According to BLYP, Hf2PbCaO6 (space group Pmm2, No. 25) (remark: doubtful: it includes the strain energy of another functional's geometry) has an E_form of -3.01 eV/atom.
At the PET-OMat-S (machine-learned potential) level, zinc germanium dinitride (space group R3m, No. 160) shows a compression modulus of 142 GPa.